Calculated properties

Q: What does DFT (PBEsol) give for the (10-10) facet of rhombohedral Li-Cd compound LiCd (No. 166) (d_slab = 6.1 Å) (remark: doubtful)?
A: The density of states within about 0.2 eV of the Fermi energy is 0.483 states/eV per atom.

Task: estimate the DFT (PBEsol) result for a B(i)[0] center in tetragonal hafnium gallium antimonide (Hf2GaSb3) (No. 115) (24 atoms/cell).
Answer: density of states within about 0.4 eV of the Fermi energy 0.355 states/eV per atom

Task: estimate the PBE+D3(BJ) result for a Sb(Se) center in trigonal Mo2S2SeTe (No. 156) (substitution level 1/4).
Answer: substitution energy 1.61 eV

Q: What does revPBE give for the (11-20) facet of rhombohedral Mg-Cu compound MgCu3 (No. 166) (d_slab = 5.4 Å)?
A: The E_vac − E_F is 3.35 eV.

Q: What does DFT (PBEsol) give for orthorhombic Ba2Sr2IrRhO8 (No. 38)?
A: The density of states within about 0.4 eV of the Fermi energy is 0.462 states/eV per atom, the DOS spin polarization near E_F is -14.02 % and the largest local magnetic moment (spin contribution) is 0.474 μ_B.

Q: What does HSE06 hybrid DFT give for the (11-20) facet of rhombohedral ordered Sc0.75Al0.25N (No. 166) (d_slab = 4.7 Å)?
A: The calculated E_g (direct) is 0.954 eV.

Task: estimate the DFT (PBEsol) result for tetragonal Fe-Co-Ni compound FeCo2Ni3 (No. 99).
Answer: density of states within about 0.2 eV of the Fermi energy 1.085 states/eV per atom, DOS spin polarization near E_F -65.61 % and largest local magnetic moment (spin contribution) 2.457 μ_B

Q: What does DFT (PBE) give for the (110) facet of half-Heusler TaCoSb (d_slab = 10.5 Å)?
A: The E_vac − E_F is 4.36 eV.